DFT results

TiSi2 [Fddd], randomly placed Sn atoms on Si sites, 6.2 per 100 lattice sites, or 9% of the Si sites / LDA on PBEsol geometries / density of states at the Fermi level: 0.39 states/(eV atom)
AuAl2 [Fm-3m], free-standing 1.7 nm thick (100) film, 11 atomic layers, both faces Al-terminated / RPBE on rescaled r2SCAN geometries / density of states at the Fermi level: 0.473 states/(eV atom)
Co [#225], freestanding [111]-oriented nanowire, 0.47 nm in diameter,, 10 atoms/cell / r2SCAN on rescaled PBEsol geometries (remark: partly reconstructed from the ideal cut; a lower magnetic state may have been missed; the density wasn't fully converged) / density of states at the Fermi level: 0.765 states/(eV atom)
Ti [#194], unsupported (10-10) film with a thickness of 0.51 nm, made, atomic layers: 4, termination: Ti (both surfaces), as-cut outer layer spacing: 0.85 Å / PBEsol on rescaled r2SCAN geometries (remark: a lower magnetic state may have been missed; functionals differ widely on its moments) / density of states at the Fermi level: 1.92 states/(eV atom)
Ru2Al3 [#139], freestanding [110]-oriented nanowire, 1.09 nm in diameter,, Al18Ru12 per period, 30 atoms in total / r2SCAN (remark: magnetic here, unlike the bulk, perhaps spuriously; functionals differ widely on its moments; its moments gain little, and may vanish with more k-points) / density of states at the Fermi level: 0.429 states/(eV atom)